Computed values

InGa2TeSe2, sheet, +3% uniaxial strain in its plane, at right angles to a shortest lattice vector, other dimensions held by SCAN (remark: doubtful) => conduction band minimum below the vacuum level 4.12 eV
PbFI, 2D sheet, -1% uniaxial strain in its plane, at right angles to a shortest lattice vector by GGA-PBEsol => conduction band minimum below the vacuum level 4.23 eV
PbI<sub>2</sub>, 2D sheet, +0.5% biaxial strain in its plane by r²SCAN => conduction band minimum below the vacuum level 3.81 eV
ScSb3Se4Te2, sheet, +3% uniaxial strain in its plane, at right angles to a shortest lattice vector, other dimensions held by LAK (remark: doubtful) => conduction band minimum below the vacuum level 4.63 eV